Simulation summary

bare (110) face of tungsten, bis(tert-butylimido)bis(dimethylamido)molybdenum adsorbed on a full inhibitor layer of butanethiol (bound by BuSH → C4H9* + S* + ½ H2; 2.7 per nm²), 1.48 nm² cell
functional: optB88-vdW//r2SCAN+rVV10
remark: not checked against measurements; the inhibitors move aside, over an unknown barrier
energy of molecular adsorption, with negative values meaning bound: -1.13 eV

amorphous SiO2 with 4.1 OH per nm², tricarbonyl(trimethylenemethane)ruthenium adsorbed on a full inhibitor layer of methanesulfonic acid (bound by MeSO3H + OH* → CH3SO3* + H2O; 3.4 per nm²), 1.45 nm² cell
functional: rev-vdW-DF2//r2SCAN+rVV10
remark: not checked against measurements; one patch of a glass that a learned potential made; the slab has a lower form
energy of molecular adsorption, with negative values meaning bound: -0.54 eV

bare (110) face of molybdenum, MoCl5 adsorbed on a full inhibitor layer of C6H6 (bound by C6H6 → C6H5* + ½ H2; 2.6 per nm²), less one molecule per cell,, 1.54 nm² cell
functional: optB88-vdW//r2SCAN+rVV10
remark: not checked against measurements
energy of molecular adsorption, with negative values meaning bound: -5.97 eV

a-Al₂O₃ with an OH site density of 7.2 sites/nm², trimethylaluminium adsorbed on a full inhibitor layer of bis(dimethylamino)dimethylsilane (bound by SiMe2(NMe2)2 + H* → SiC4H12N* + C2H7N; 1.8 per nm²), 1.11 nm² cell
functional: rev-vdW-DF2//r2SCAN+rVV10
remark: not checked against measurements; one patch of a glass that a learned potential made; the slab has a lower form
energy of molecular adsorption, with negative values meaning bound: -1.48 eV